Simulation summary

amorphous InGaZnO4 with a low mass density of 5.24 g cm⁻³, O atom (bonded to 2 In, 1 Ga and 1 Zn; to 2 In and 2 Zn without the defect; 2.02 Å from the defect) at an O vacancy holding one H (charge +1; as H on metal; the missing O was bonded to 2 In and 1 Ga; nearest metals In at 2.0 Å, Ga at 2.0 Å, In at 2.1 Å, Ga at 3.0 Å and In at 3.5 Å) / DFT-r2SCAN (remark: such values missed their lab check; a learned potential made the glass) / C_Q (e²qQ/h) of ¹⁷O 2.66 MHz / asymmetry ηQ of the quadrupole coupling tensor 0.59
amorphous ternary oxide containing indium and zinc in a mole ratio of 1 to 5, O atom (bonded to 4 Zn; 3.00 Å from the defect) at an O vacancy (charge +2; the missing O was bonded to 4 Zn; nearest metals Zn at 2.0 Å, Zn at 2.4 Å, Zn at 2.4 Å, Zn at 2.5 Å and Zn at 3.2 Å) / LAK on r²SCAN geometries (remark: such values missed their lab check; a learned potential made the glass; includes a lasting rearrangement of the glass; the sign means little, as η is near 1) / C_Q (e²qQ/h) of ¹⁷O 2.27 MHz